Relaxed structures from a DFT study of the aqueous cleavage of the Ga-P bond of GaCl2(H2O)-PH2 (a cluster model of GaP) by H3PO4; 3 further explicit waters

They can include metastable forms and fragments. Learned potentials proposed many of the starting structures.

An intermediate (2 Cl, 1 Ga, 13 H, 8 O and 2 P atoms, singlet), relaxed in B3LYP-D4 in a continuum of water:
26
pbc="F F F"
O -1.276 -1.503 -1.494
Ga 0.003 -1.457 0.115
Cl 1.828 -2.156 -1.195
Cl -0.694 -3.581 0.767
P 1.481 -1.257 2.136
O 1.016 2.193 -1.933
P -0.177 1.527 -1.143
O 0.372 0.442 -0.213
O -1.25 1.019 -2.067
O -0.659 2.747 -0.261
O -1.642 -0.73 1.227
O -1.449 1.83 2.114
O 2.328 0.317 -3.203
H -2.159 -1.832 -1.259
H -1.397 -0.553 -1.823
H 0.857 -1.013 3.375
H 2.46 -0.246 2.113
H 1.529 1.519 -2.485
H 2.254 -2.394 2.434
H -0.993 2.476 0.642
H -1.924 -1.308 1.954
H -1.559 0.188 1.599
H -0.779 1.967 2.804
H -2.274 2.19 2.48
H 1.928 0.083 -4.056
H 2.176 -0.466 -2.63

An intermediate (2 Cl, 1 Ga, 13 H, 8 O and 2 P atoms, singlet), relaxed in B3LYP-D4 in a continuum of water:
26
pbc="F F F"
O 0.332 1.274 -1.418
Ga 1.202 -0.579 -1.208
Cl 3.175 0.329 -2.035
Cl 1.884 -2.775 -0.884
P 0.48 -1.121 -3.561
O -2.843 1.99 2.39
P -1.539 1.458 1.627
O -1.694 -0.039 1.568
O -0.296 1.854 2.564
O -1.325 2.194 0.34
O -0.718 -1.11 -0.623
O 0.413 -1.434 2.58
O 1.685 -0.116 0.71
H -0.258 1.371 3.407
H 1 1.968 -1.548
H -0.647 -1.946 -3.742
H 0.176 -0.044 -4.415
H 1.451 -1.808 -4.312
H 0.324 -2.38 2.386
H 1.235 -0.673 1.426
H -1.092 -0.693 0.215
H -0.312 1.615 -0.709
H 1.516 0.811 0.948
H -0.457 -1.033 2.34
H -0.791 -2.071 -0.502
H -2.903 2.959 2.456

An intermediate (2 Cl, 1 Ga, 13 H, 8 O and 2 P atoms, singlet), relaxed in B3LYP-D4 in a continuum of water:
26
pbc="F F F"
O 1.596 2.431 0.689
Ga 1.081 -1.462 0.25
Cl 0.717 -3.47 1.364
Cl 3.258 -1.052 0.908
P 1.871 -2.67 -1.8
O -1.042 1.78 1.298
P -1.945 1.759 0.095
O -3.435 1.337 0.498
O -2.035 3.279 -0.396
O -1.565 0.848 -1.043
O 1.082 0.292 -0.809
O -0.87 -1.65 -0.545
O 0.265 -0.438 1.829
H 2.164 2.258 1.456
H -3.797 1.822 1.26
H 2.871 -3.625 -1.543
H 0.932 -3.43 -2.523
H -1.298 -0.763 -0.72
H -2.554 3.412 -1.208
H 0.162 0.576 -1.052
H -1.467 -2.141 0.042
H -0.261 0.396 1.623
H 0.675 2.358 1.03
H 2.465 -1.906 -2.822
H 1.432 1.06 -0.268
H -0.302 -0.998 2.384
